DFT results

Al3Sn2F17 (space group P-1); r²SCAN; volume 13.9 Å³/atom
TiVN2 (space group P4/mmm); r²SCAN; volume 9.3 Å³/atom
In2SiS5 (space group Cmc2_1); r2SCAN+rVV10; volume 24.2 Å³/atom
Cu3ZrO5 (space group P2/c); r²SCAN; volume 11.1 Å³/atom
Fe7(BF4)2F18 (space group P-1); r2SCAN+U; volume 12.7 Å³/atom
In2SiSe5 (space group C222_1); r2SCAN+rVV10; volume 27.8 Å³/atom
Ca3O2 (space group P4/nmm); r²SCAN; volume 18.5 Å³/atom
Ti2RuSi (space group Pmmn); r²SCAN; volume 15.0 Å³/atom
Sr3WP4 (space group C2/m); r²SCAN; volume 27.1 Å³/atom
TlOsO3 (space group R-3); r²SCAN; volume 17.7 Å³/atom
Ca4HfSi4O14·5H2O (space group P1); r2SCAN+rVV10; volume 10.1 Å³/atom
CoFeVO5 (space group Cmc21); r2SCAN+U; volume 12.8 Å³/atom
Mg2TaO4 (space group Cc); r²SCAN; volume 11.3 Å³/atom
Fe2IrPt2 (space group I4/mmm); r²SCAN; volume 14.0 Å³/atom
NiMo6S8 (space group P-1); r²SCAN; volume 17.9 Å³/atom
CuMgAlTe3 (space group P2_1); r2SCAN+rVV10; volume 29.1 Å³/atom
TiMoFeRu3GaGe (space group P4/nmm); r²SCAN; volume 13.6 Å³/atom
half-Heusler TiIrAs; PBEsol; volume 16.9 Å³/atom
ScGeF7 (space group P2_1); r2SCAN+rVV10; volume 11.7 Å³/atom
Sc2Ta3Ir5 (space group P-3m1); r²SCAN; volume 17.8 Å³/atom
K2Ba3Nb2Re2O13 (space group Cmcm); r²SCAN; volume 13.7 Å³/atom
Sm4EuNi3C (space group P2_1/m); r²SCAN; volume 22.3 Å³/atom
Sn2MoO4 (space group P21/c); r2SCAN+rVV10; volume 15.5 Å³/atom
Ba8In6O17 (space group C2/m); r²SCAN; volume 17.7 Å³/atom